DFT results

r²SCAN+rVV10 gives the band of the S-H stretch of SH bonded to three Mo (one mode per cell) at the reacting site after the step H2S → SH* + H* (H2S dissociates at a bond to H) on Mo(110), with half a layer of O in threefold hollows (2×1) (1.1 nm² cell) (remark: not checked against measurements; the product may have lower forms) an integrated IR absorption intensity per cell, polarised along the surface normal of 0.5 km/mol. rev-vdW-DF2 gives the band of the O-H stretch of OH bonded to Hf and Si (one mode per cell) at the reacting site after the step O-HfCl3* + O → O-HfOCl2* + Cl (earlier: HfCl4 binds at O-H and loses Cl as HCl) on α-cristobalite SiO2(101) surface with 4.9 single silanol groups per nm² (1.6 nm² supercell) (remark: not checked against measurements; the product may have lower forms) an integrated IR absorption intensity per cell, polarised along the surface normal of 5.3 km/mol. r²SCAN+rVV10 gives the band of the bend of SiH bonded to three Si (4 modes per cell) at the reacting site after the step Cl* + H* → HCl(g) (with one atom from each of two neighbouring top atoms that aren't dimerised (SiH-Cl and SiH-H); each site atom also has an outer H) on otherwise H-covered Si(001)-2×1 (2.4 nm² cell) (remark: not checked against measurements; the product may have lower forms) an integrated IR absorption intensity per cell, polarised along the surface normal of 0.4 km/mol. DFT (PBEsol) gives the band of the skeletal bend at CH bonded to two C and Ru (mixed with the bend of CH bonded to two C and Ru; skeletal bend at Ru bonded to five C and N; the higher in wavenumber of 2 such; 2 modes per cell) at the reacting site after the step N-H* + RuCp2 → N-Ru(C5H5)* + CpH on NH2/NH-terminated β-Si3N4(0001) (6.0 NH2 nm⁻², 6.0 NH nm⁻²) (1.5 nm² supercell) (remark: not checked against measurements; the product may have lower forms) an integrated IR absorption intensity per cell, polarised along the surface normal of 0.2 km/mol. DFT (PBEsol) gives the band of the Mo-Ge stretch of Ge bonded to three Ge and Mo (mixed with the motion of the slab's own bonds; one mode per cell) at the reacting site after the step MoO2Cl* → MoO2* + Cl* (earlier: MoO2Cl2 dissociates at its bond to Cl) on bare p(2x2) Ge(100) slab with buckled Ge–Ge dimers (1.3 nm² supercell) (remark: not checked against measurements; the product may have lower forms) an integrated IR absorption intensity per cell, polarised along the surface normal of 0.0 km/mol. DFT (PBEsol) gives the band of the Ga-O stretch of OH bonded to Ga (the higher in wavenumber of 2 such; one mode per cell) at the reacting site before the step O-ZrCl3* + H2O → O-ZrCl2(OH)* + HCl (earlier: ZrCl4 binds at O-H and loses Cl as HCl) on amorphous InGaZnO4 surface with 6.9 OH groups per nm² (1.2 nm² supercell) (remark: not checked against measurements; one small patch, and a learned potential made the glass; other bonds also changed, which the equation doesn't show; rough, from few k-points) an IR intensity per cell summed over both in-plane directions of 110 km/mol. r²SCAN+rVV10 predicts that the band of the rock of CH3 bonded to N (the 3rd highest in wavenumber of 4 such; 2 modes per cell) at the reacting site after the step SiMe3(NMe2) → SiMe3* + NMe2* on pristine Al(111) slab (1.1 nm² supercell) (remark: not checked against measurements; the product may have lower forms) has an integrated IR absorption intensity per cell, polarised along the surface normal of 0.0 km/mol. r²SCAN+rVV10 predicts that the band of the bend of OH bonded to two Hf (mixed with the symmetric Hf-O stretch of OH bonded to two Hf; the 6th highest in wavenumber of 6 such; 2 modes per cell) on amorphous HfO2 surface with 6.7 OH groups per nm² (1.2 nm² supercell) (remark: not checked against measurements; one small patch, and a learned potential made the glass; less sure, as it couples to atoms that were held) has an integrated IR absorption intensity per cell, polarised along the surface normal of 21 km/mol.